According to r²SCAN+rVV10, a shorted capacitor of wurtzite Al0.67Sc0.33N (0001) between Mo(110) electrodes (8 cation planes thick, ordered alloy with zigzag chains of the rarer cation, bcc Mo strained to fit the film, abrupt single-domain model, with 1/3 N added for each outermost cation at its top interface, polarized away from the top interface) (remark: not checked against measurements; an electrode reconstructed) has a ΔΦBn (top interface, vs. stoichiometric interface) of 0.12 eV.